First-principles data

Compound, Symmetry, Functional, Calculated smallest direct gap [eV]
tetragonal Ba2SrHf3O9, "P4/mmm, tetragonal", LDA, 3.721
orthorhombic Sr2SnTiO6, "Pmm2, orthorhombic", PBE+U, 2.835